Calculated properties

| Compound | Case | Theory | Remark | log10 of the net turnover frequency in s⁻¹ at 250 °C, neglecting competing reactions | log10 of the net turnover frequency in s⁻¹ at 400 °C, neglecting competing reactions | log10 of the net turnover frequency in s⁻¹ at 550 °C, neglecting competing reactions |
|---|---|---|---|---|---|---|
| amorphous SiO2 dried to 1.4 free OH per nm², with strained Si atoms exposed | reaction [C2H6N]* + MoCl5 → Cl* + [C2H6N]MoCl4 at a full inhibitor layer of (dimethylamino)trimethylsilane (bound by SiMe3(NMe2) → SiC3H9* + C2H6N*; 0.7 per nm²), cell footprint 1.45 nm², gas pressure set to 10 Pa | transition-state theory on HSE06-D3(BJ)//r2SCAN+rVV10 | not checked against measurements; one patch of a glass that a learned potential made; the slab has a lower form; with estimated vibrations | -7.8 | -6.3 | -5.3 |
| amorphous Si3N4, surface groups: 4.3 NH2/nm² + 4.3 NH/nm² | reaction [C4H10O3Si]H* + MoO2Cl2 → [C4H10O3Si]MoO2Cl* + HCl at a full inhibitor layer of butyltrihydroxysilane (bound by Si(nBu)(OH)3 + NH2* → SiC4H11O3* + NH3; 3.4 per nm²), less one molecule per cell,, cell footprint 1.16 nm², gas pressure set to 10 Pa | transition-state theory on optB88-vdW//r2SCAN+rVV10 | not checked against measurements; its edge-sharing tetrahedra may be unusually reactive; one patch of a glass that a learned potential made; the reference layer relaxed to a lower form; the slab has a lower form; with estimated vibrations | 1.5 | 1.0 | 0.6 |